Simulation summary

film of crystalline HfNbN2 on ZrO2, interfacial oxygen 2 nm⁻²; r²SCAN (remark: a learned potential made the glass); work function of the parted electrode: 4.887 eV; unrelaxed work of separation: 4.575 J/m²
crystalline Ti3TaC4 on amorphous HfO2 with 4.5 O/nm² between them; r²SCAN (remark: a learned potential made the glass); work function of the parted electrode: 5.053 eV
largely disordered CaTi on amorphous Al2O3 with 2 O/nm² between them; r²SCAN (remark: a learned potential made the glass); work function of the parted electrode: 2.856 eV; unrelaxed work of separation: 3.852 J/m²
film of crystalline RuTa on ZrO2, interfacial oxygen 7 nm⁻²; r²SCAN (remark: a learned potential made the glass); work function of the parted electrode: 4.967 eV; unrelaxed work of separation: 2.846 J/m²
film of Ba3In on Al2O3; r²SCAN (remark: a learned potential made the glass); work function of the parted electrode: 2.325 eV
film of crystalline HfW on HfO2, interfacial oxygen 7 nm⁻²; r²SCAN (remark: a learned potential made the glass); work function of the parted electrode: 4.489 eV; unrelaxed work of separation: 3.127 J/m²
film of crystalline HfMoN2 on HfO2, interfacial oxygen 4.5 nm⁻²; r²SCAN (remark: a learned potential made the glass); work function of the parted electrode: 5.893 eV
crystalline Ni3Ti on amorphous HfSiO4 with 7 O/nm² between them; r²SCAN (remark: a learned potential made the glass); work function of the parted electrode: 4.505 eV; unrelaxed work of separation: 2.218 J/m²
film of crystalline Nb on HfSiO4, interfacial oxygen 2 nm⁻²; r²SCAN (remark: a learned potential made the glass); work function of the parted electrode: 4.479 eV; unrelaxed work of separation: 1.834 J/m²
film of GaW on HfSiO4; r²SCAN (remark: a learned potential made the glass); work function of the parted electrode: 4.453 eV; unrelaxed work of separation: 0.371 J/m²
film of crystalline Zr3Ta on HfO2, interfacial oxygen 2 nm⁻²; r²SCAN (remark: a learned potential made the glass); work function of the parted electrode: 3.964 eV; unrelaxed work of separation: 4.038 J/m²
largely disordered Tl3Pt on amorphous ZrO2 with 7 O/nm² between them; r²SCAN (remark: a learned potential made the glass); work function of the parted electrode: 4.604 eV
film of MnZr on ZrO2; r²SCAN (remark: a learned potential made the glass); work function of the parted electrode: 3.515 eV; unrelaxed work of separation: 3.627 J/m²
film of CaMo on HfSiO4; r²SCAN (remark: a learned potential made the glass); work function of the parted electrode: 2.726 eV; unrelaxed work of separation: 2.669 J/m²
film of Mn3Ti on HfO2; r²SCAN (remark: a learned potential made the glass); work function of the parted electrode: 3.798 eV; unrelaxed work of separation: 3.417 J/m²
film of LuW on Al2O3; r²SCAN (remark: a learned potential made the glass); work function of the parted electrode: 2.981 eV; unrelaxed work of separation: 3.311 J/m²